Simulation summary

formula; system; theory; remark; Zr 3d core-electron binding energy shift (ΔCEBE) relative to the pristine lattice [eV]; initial-state component of the zirconium 3d XPS chemical shift, referenced to the defect-free host [eV]; final-state contribution to the Zr 3d core-level shift relative to the perfect crystal [eV]
monoclinic ZrO₂; Li atom occupying a Zr lattice site, charge -3, atom: Zr with 7 O at 1.95 to 2.34 Å, 3.7 Å from the defect; r2SCAN ΔSCF; such values missed their lab check, which had only other elements; -0.74; -0.76; 0.02